Calculated properties

Tl3SbO (space group Cm) | r2SCAN+rVV10 | volume: 26.8 Å³/atom
NiMg₄O₅ (space group Ama2, #40) | r2SCAN+U | formation energy: -2.62 eV/atom
Hf₃Mg₂Li₂N₆ (space group P3m1, #156) | hybrid DFT (HSE06) | theoretical band gap: 0.95 eV
AgNb₃ (space group C2/m, #12), (001) surface plane | the study of adsorption in HSE06 (starting from r2SCAN's structures) | adsorption energy of O by HSE06: 2.32 eV
CdZnBe3S5 (space group P1) | r2SCAN+rVV10 | density: 3.56 g/cm³ | energy above competing phases: 36 meV/atom | cohesive energy: 4.06 eV/atom
AlGeTe (space group P3̄m1, #164) | r2SCAN+D4 | density: 4.45 g/cm³ | energy above competing phases: -35 meV/atom
AgHg2AlO4 (space group P-421c) | r2SCAN+rVV10 | net magnetic moment: 0.00 μB/atom
NiGd₄Ge₃O₁₃ (space group P6₃, #173) | r2SCAN, with faces that a learned potential relaxed and DFT didn't | formation energy of a 5 nm particle, from slabs that a learned potential relaxed and DFT didn't: -2.545 eV per atom